First-principles data

| Crystal | System | Functional | Remark | Result |
|---|---|---|---|---|
| gaseous Y(OAc)3 | name: tris(acetato)yttrium | binary-encounter-Bethe (BEB) theory on G0W0 levels//ωB97X-D3(BJ) | not checked against measurements | Maxwellian electron-impact ionization rate coefficient at Te = 2 eV 3.3e-16 m³/s; Maxwellian electron-impact ionization rate coefficient at Te = 3 eV 3.4e-15 m³/s; Maxwellian electron-impact ionization rate coefficient at Te = 5 eV 2.6e-14 m³/s; Maxwellian electron-impact ionization rate coefficient at Te = 10 eV 1.6e-13 m³/s |
| gaseous Ti(OMe)4(NHMe2) | name: (dimethylamine)tetramethoxotitanium | binary-encounter-Bethe (BEB) theory on Hartree-Fock orbitals with an ωB97M-V threshold | not checked against measurements | Maxwellian electron-impact ionization rate coefficient at Te = 2 eV 5e-16 m³/s; Maxwellian electron-impact ionization rate coefficient at Te = 3 eV 4.2e-15 m³/s; Maxwellian electron-impact ionization rate coefficient at Te = 5 eV 3e-14 m³/s; Maxwellian electron-impact ionization rate coefficient at Te = 10 eV 1.7e-13 m³/s |
| gaseous hmds | name: bis(trimethylsilyl)aminyl radical | binary-encounter-Bethe (BEB) theory on G0W0 levels//ωB97X-D3(BJ) | not checked against measurements | Maxwellian electron-impact ionization rate coefficient at Te = 2 eV 5.9e-16 m³/s; Maxwellian electron-impact ionization rate coefficient at Te = 3 eV 5.3e-15 m³/s; Maxwellian electron-impact ionization rate coefficient at Te = 5 eV 3.7e-14 m³/s; Maxwellian electron-impact ionization rate coefficient at Te = 10 eV 2e-13 m³/s |
| gaseous TiF2(NMe2) | name: (dimethylamido)difluorotitanium | binary-encounter-Bethe (BEB) theory on G0W0 levels//ωB97X-D3(BJ) | not checked against measurements | Maxwellian electron-impact ionization rate coefficient at Te = 2 eV 3.3e-16 m³/s; Maxwellian electron-impact ionization rate coefficient at Te = 3 eV 2.4e-15 m³/s; Maxwellian electron-impact ionization rate coefficient at Te = 5 eV 1.6e-14 m³/s; Maxwellian electron-impact ionization rate coefficient at Te = 10 eV 8.6e-14 m³/s |
| gaseous GeMe2(SiH3) | name: dimethyl(silyl)germanium | binary-encounter-Bethe (BEB) theory on G0W0 levels//ωB97X-D3(BJ) | not checked against measurements | Maxwellian electron-impact ionization rate coefficient at Te = 2 eV 7.8e-16 m³/s; Maxwellian electron-impact ionization rate coefficient at Te = 3 eV 5e-15 m³/s; Maxwellian electron-impact ionization rate coefficient at Te = 5 eV 2.7e-14 m³/s; Maxwellian electron-impact ionization rate coefficient at Te = 10 eV 1.3e-13 m³/s |
| gaseous NiPr | name: isopropylnitrene | binary-encounter-Bethe (BEB) theory on G0W0 levels//ωB97X-D3(BJ) | not checked against measurements | Maxwellian electron-impact ionization rate coefficient at Te = 2 eV 1.3e-16 m³/s; Maxwellian electron-impact ionization rate coefficient at Te = 3 eV 1.3e-15 m³/s; Maxwellian electron-impact ionization rate coefficient at Te = 5 eV 1.1e-14 m³/s; Maxwellian electron-impact ionization rate coefficient at Te = 10 eV 6.3e-14 m³/s |
| gaseous Ru(CO)2(N2) | name: dicarbonyl(dinitrogen)ruthenium | binary-encounter-Bethe (BEB) theory on G0W0 levels//ωB97X-D3(BJ) | not checked against measurements | Maxwellian electron-impact ionization rate coefficient at Te = 2 eV 1.1e-15 m³/s; Maxwellian electron-impact ionization rate coefficient at Te = 3 eV 6e-15 m³/s; Maxwellian electron-impact ionization rate coefficient at Te = 5 eV 2.8e-14 m³/s; Maxwellian electron-impact ionization rate coefficient at Te = 10 eV 1.2e-13 m³/s |
| gaseous WCl5(SH) | name: pentachloro(sulfanyl)tungsten | binary-encounter-Bethe (BEB) theory on G0W0 levels//ωB97X-D3(BJ) | not checked against measurements | Maxwellian electron-impact ionization rate coefficient at Te = 2 eV 5.9e-16 m³/s; Maxwellian electron-impact ionization rate coefficient at Te = 3 eV 5.4e-15 m³/s; Maxwellian electron-impact ionization rate coefficient at Te = 5 eV 3.7e-14 m³/s; Maxwellian electron-impact ionization rate coefficient at Te = 10 eV 1.9e-13 m³/s |
| gaseous WCpH2 | name: (cyclopentadienyl)dihydridotungsten | binary-encounter-Bethe (BEB) theory on G0W0 levels//ωB97X-D3(BJ) | not checked against measurements; a ground state's spin is unsure | Maxwellian electron-impact ionization rate coefficient at Te = 2 eV 1.2e-15 m³/s; Maxwellian electron-impact ionization rate coefficient at Te = 3 eV 7e-15 m³/s; Maxwellian electron-impact ionization rate coefficient at Te = 5 eV 3.6e-14 m³/s; Maxwellian electron-impact ionization rate coefficient at Te = 10 eV 1.5e-13 m³/s |
| gaseous MoCp(CO)2(NO) | name: dicarbonyl(cyclopentadienyl)(nitrosyl)molybdenum | binary-encounter-Bethe (BEB) theory on Hartree-Fock orbitals with an ωB97M-V threshold | not checked against measurements; its ionization threshold is unsure | Maxwellian electron-impact ionization rate coefficient at Te = 2 eV 1e-15 m³/s; Maxwellian electron-impact ionization rate coefficient at Te = 3 eV 6e-15 m³/s |
| gaseous YCl3(PMe3) | name: trichloro(trimethylphosphine)yttrium | binary-encounter-Bethe (BEB) theory on Hartree-Fock orbitals with an ωB97M-V threshold | not checked against measurements | Maxwellian electron-impact ionization rate coefficient at Te = 2 eV 4.6e-16 m³/s; Maxwellian electron-impact ionization rate coefficient at Te = 3 eV 4.4e-15 m³/s; Maxwellian electron-impact ionization rate coefficient at Te = 5 eV 3.2e-14 m³/s; Maxwellian electron-impact ionization rate coefficient at Te = 10 eV 1.7e-13 m³/s |
| gaseous Rh(SiH3)(CO)2 | name: dicarbonyl(silyl)rhodium | binary-encounter-Bethe (BEB) theory on G0W0 levels//ωB97X-D3(BJ) | not checked against measurements | Maxwellian electron-impact ionization rate coefficient at Te = 2 eV 8.2e-16 m³/s; Maxwellian electron-impact ionization rate coefficient at Te = 3 eV 5.3e-15 m³/s; Maxwellian electron-impact ionization rate coefficient at Te = 5 eV 2.9e-14 m³/s; Maxwellian electron-impact ionization rate coefficient at Te = 10 eV 1.3e-13 m³/s |
| gaseous GaMe(NHMe) | name: methyl(methylamido)gallium | binary-encounter-Bethe (BEB) theory on G0W0 levels//ωB97X-D3(BJ) | not checked against measurements | Maxwellian electron-impact ionization rate coefficient at Te = 2 eV 6.7e-16 m³/s; Maxwellian electron-impact ionization rate coefficient at Te = 3 eV 4e-15 m³/s; Maxwellian electron-impact ionization rate coefficient at Te = 5 eV 2.1e-14 m³/s; Maxwellian electron-impact ionization rate coefficient at Te = 10 eV 9.5e-14 m³/s |
| gaseous WF5(NHMe) | name: pentafluoro(methylamido)tungsten | binary-encounter-Bethe (BEB) theory on G0W0 levels//ωB97X-D3(BJ) | not checked against measurements | Maxwellian electron-impact ionization rate coefficient at Te = 2 eV 8.3e-17 m³/s; Maxwellian electron-impact ionization rate coefficient at Te = 3 eV 1e-15 m³/s; Maxwellian electron-impact ionization rate coefficient at Te = 5 eV 9.9e-15 m³/s; Maxwellian electron-impact ionization rate coefficient at Te = 10 eV 7.1e-14 m³/s |
| gaseous SiPhCl3 | name: trichloro(phenyl)silane | binary-encounter-Bethe (BEB) theory on G0W0 levels//ωB97X-D3(BJ) | not checked against measurements | Maxwellian electron-impact ionization rate coefficient at Te = 2 eV 5.8e-16 m³/s; Maxwellian electron-impact ionization rate coefficient at Te = 3 eV 5.1e-15 m³/s; Maxwellian electron-impact ionization rate coefficient at Te = 5 eV 3.5e-14 m³/s; Maxwellian electron-impact ionization rate coefficient at Te = 10 eV 1.8e-13 m³/s |
| gaseous Al(OAc)3 | name: tris(acetato)aluminium | binary-encounter-Bethe (BEB) theory on G0W0 levels//ωB97X-D3(BJ) | not checked against measurements | Maxwellian electron-impact ionization rate coefficient at Te = 2 eV 2.5e-16 m³/s; Maxwellian electron-impact ionization rate coefficient at Te = 3 eV 2.8e-15 m³/s; Maxwellian electron-impact ionization rate coefficient at Te = 5 eV 2.3e-14 m³/s; Maxwellian electron-impact ionization rate coefficient at Te = 10 eV 1.4e-13 m³/s |
| gaseous Cr(CO)4(PF3) | name: tetracarbonyl(trifluorophosphine)chromium | binary-encounter-Bethe (BEB) theory on G0W0 levels//ωB97X-D3(BJ) | not checked against measurements | Maxwellian electron-impact ionization rate coefficient at Te = 2 eV 5.7e-16 m³/s; Maxwellian electron-impact ionization rate coefficient at Te = 3 eV 3.6e-15 m³/s; Maxwellian electron-impact ionization rate coefficient at Te = 5 eV 2.2e-14 m³/s; Maxwellian electron-impact ionization rate coefficient at Te = 10 eV 1.2e-13 m³/s |
| gaseous CoH(iPr-amd) | name: (N,N'-diisopropylacetamidinato)hydridocobalt | binary-encounter-Bethe (BEB) theory on G0W0 levels//ωB97X-D3(BJ) | not checked against measurements | Maxwellian electron-impact ionization rate coefficient at Te = 2 eV 8.8e-16 m³/s; Maxwellian electron-impact ionization rate coefficient at Te = 3 eV 6.3e-15 m³/s; Maxwellian electron-impact ionization rate coefficient at Te = 5 eV 3.9e-14 m³/s; Maxwellian electron-impact ionization rate coefficient at Te = 10 eV 2e-13 m³/s |
| gaseous GeCl2(OH)2 | name: dichlorodihydroxygermane | binary-encounter-Bethe (BEB) theory on G0W0 levels//ωB97X-D3(BJ) | not checked against measurements | Maxwellian electron-impact ionization rate coefficient at Te = 2 eV 1.5e-16 m³/s; Maxwellian electron-impact ionization rate coefficient at Te = 3 eV 1.7e-15 m³/s; Maxwellian electron-impact ionization rate coefficient at Te = 5 eV 1.3e-14 m³/s; Maxwellian electron-impact ionization rate coefficient at Te = 10 eV 8e-14 m³/s |
| gaseous As(SH)2 | name: bis(sulfanyl)arsenic | binary-encounter-Bethe (BEB) theory on G0W0 levels//ωB97X-D3(BJ) | not checked against measurements | Maxwellian electron-impact ionization rate coefficient at Te = 2 eV 7.8e-16 m³/s; Maxwellian electron-impact ionization rate coefficient at Te = 3 eV 5e-15 m³/s; Maxwellian electron-impact ionization rate coefficient at Te = 5 eV 2.6e-14 m³/s; Maxwellian electron-impact ionization rate coefficient at Te = 10 eV 1.1e-13 m³/s |
| gaseous P2H4 | name: diphosphane | binary-encounter-Bethe (BEB) theory on G0W0 levels//ωB97X-D3(BJ) | not checked against measurements | Maxwellian electron-impact ionization rate coefficient at Te = 2 eV 3.6e-16 m³/s; Maxwellian electron-impact ionization rate coefficient at Te = 3 eV 2.8e-15 m³/s; Maxwellian electron-impact ionization rate coefficient at Te = 5 eV 1.7e-14 m³/s; Maxwellian electron-impact ionization rate coefficient at Te = 10 eV 7.8e-14 m³/s |
| gaseous RuF2 | name: ruthenium difluoride | binary-encounter-Bethe (BEB) theory on G0W0 levels//ωB97X-D3(BJ) | not checked against measurements | Maxwellian electron-impact ionization rate coefficient at Te = 2 eV 1.1e-16 m³/s; Maxwellian electron-impact ionization rate coefficient at Te = 3 eV 1.1e-15 m³/s; Maxwellian electron-impact ionization rate coefficient at Te = 5 eV 7.9e-15 m³/s; Maxwellian electron-impact ionization rate coefficient at Te = 10 eV 4.5e-14 m³/s |
| gaseous MoCp | name: (cyclopentadienyl)molybdenum | binary-encounter-Bethe (BEB) theory on G0W0 levels//ωB97X-D3(BJ) | not checked against measurements | Maxwellian electron-impact ionization rate coefficient at Te = 2 eV 2.4e-15 m³/s; Maxwellian electron-impact ionization rate coefficient at Te = 3 eV 1.1e-14 m³/s; Maxwellian electron-impact ionization rate coefficient at Te = 5 eV 4.8e-14 m³/s; Maxwellian electron-impact ionization rate coefficient at Te = 10 eV 1.8e-13 m³/s |
| gaseous Zn(dmae)2 | name: bis(2-dimethylaminoethoxo)zinc | binary-encounter-Bethe (BEB) theory on G0W0 levels//ωB97X-D3(BJ) | not checked against measurements | Maxwellian electron-impact ionization rate coefficient at Te = 2 eV 9.5e-16 m³/s; Maxwellian electron-impact ionization rate coefficient at Te = 3 eV 6.8e-15 m³/s; Maxwellian electron-impact ionization rate coefficient at Te = 5 eV 4.1e-14 m³/s; Maxwellian electron-impact ionization rate coefficient at Te = 10 eV 2.1e-13 m³/s |
| gaseous SeH(OEt) | name: ethoxohydridoselenium | binary-encounter-Bethe (BEB) theory on G0W0 levels//ωB97X-D3(BJ) | not checked against measurements | Maxwellian electron-impact ionization rate coefficient at Te = 2 eV 3.7e-16 m³/s; Maxwellian electron-impact ionization rate coefficient at Te = 3 eV 2.8e-15 m³/s; Maxwellian electron-impact ionization rate coefficient at Te = 5 eV 1.7e-14 m³/s; Maxwellian electron-impact ionization rate coefficient at Te = 10 eV 8.7e-14 m³/s |
| gaseous TeMe(OtBu) | name: (tert-butoxo)(methyl)tellurium | binary-encounter-Bethe (BEB) theory on G0W0 levels//ωB97X-D3(BJ) | not checked against measurements | Maxwellian electron-impact ionization rate coefficient at Te = 2 eV 1.1e-15 m³/s; Maxwellian electron-impact ionization rate coefficient at Te = 3 eV 6.5e-15 m³/s; Maxwellian electron-impact ionization rate coefficient at Te = 5 eV 3.6e-14 m³/s; Maxwellian electron-impact ionization rate coefficient at Te = 10 eV 1.7e-13 m³/s |
| gaseous TeMeBr | name: bromo(methyl)tellurium | binary-encounter-Bethe (BEB) theory on G0W0 levels//ωB97X-D3(BJ) | not checked against measurements | Maxwellian electron-impact ionization rate coefficient at Te = 2 eV 8.8e-16 m³/s; Maxwellian electron-impact ionization rate coefficient at Te = 3 eV 5.4e-15 m³/s; Maxwellian electron-impact ionization rate coefficient at Te = 5 eV 2.8e-14 m³/s; Maxwellian electron-impact ionization rate coefficient at Te = 10 eV 1.2e-13 m³/s |
| gaseous BMe2(OH) | name: hydroxydimethylborane | binary-encounter-Bethe (BEB) theory on G0W0 levels//ωB97X-D3(BJ) | not checked against measurements | Maxwellian electron-impact ionization rate coefficient at Te = 2 eV 1.1e-16 m³/s; Maxwellian electron-impact ionization rate coefficient at Te = 3 eV 1.3e-15 m³/s; Maxwellian electron-impact ionization rate coefficient at Te = 5 eV 1e-14 m³/s; Maxwellian electron-impact ionization rate coefficient at Te = 10 eV 6.3e-14 m³/s |
| gaseous TaCl4(Me-amd) | name: tetrachloro(N,N'-dimethylacetamidinato)tantalum | binary-encounter-Bethe (BEB) theory on Hartree-Fock orbitals with an ωB97M-V threshold | not checked against measurements | Maxwellian electron-impact ionization rate coefficient at Te = 2 eV 5.3e-16 m³/s; Maxwellian electron-impact ionization rate coefficient at Te = 3 eV 4.8e-15 m³/s; Maxwellian electron-impact ionization rate coefficient at Te = 5 eV 3.4e-14 m³/s; Maxwellian electron-impact ionization rate coefficient at Te = 10 eV 1.9e-13 m³/s |
| gaseous AlBr | name: aluminium monobromide | binary-encounter-Bethe (BEB) theory on G0W0 levels//ωB97X-D3(BJ) | not checked against measurements | Maxwellian electron-impact ionization rate coefficient at Te = 2 eV 5.1e-16 m³/s; Maxwellian electron-impact ionization rate coefficient at Te = 3 eV 3.5e-15 m³/s; Maxwellian electron-impact ionization rate coefficient at Te = 5 eV 1.9e-14 m³/s; Maxwellian electron-impact ionization rate coefficient at Te = 10 eV 7.8e-14 m³/s |
| gaseous GeEt2Cl2 | name: dichlorodiethylgermane | binary-encounter-Bethe (BEB) theory on G0W0 levels//ωB97X-D3(BJ) | not checked against measurements | Maxwellian electron-impact ionization rate coefficient at Te = 2 eV 4e-16 m³/s; Maxwellian electron-impact ionization rate coefficient at Te = 3 eV 3.9e-15 m³/s; Maxwellian electron-impact ionization rate coefficient at Te = 5 eV 2.8e-14 m³/s; Maxwellian electron-impact ionization rate coefficient at Te = 10 eV 1.5e-13 m³/s |
| gaseous TaF4(NHtBu) | name: (tert-butylamido)tetrafluorotantalum | binary-encounter-Bethe (BEB) theory on G0W0 levels//ωB97X-D3(BJ) | not checked against measurements | Maxwellian electron-impact ionization rate coefficient at Te = 2 eV 1.9e-16 m³/s; Maxwellian electron-impact ionization rate coefficient at Te = 3 eV 2.1e-15 m³/s; Maxwellian electron-impact ionization rate coefficient at Te = 5 eV 1.8e-14 m³/s; Maxwellian electron-impact ionization rate coefficient at Te = 10 eV 1.2e-13 m³/s |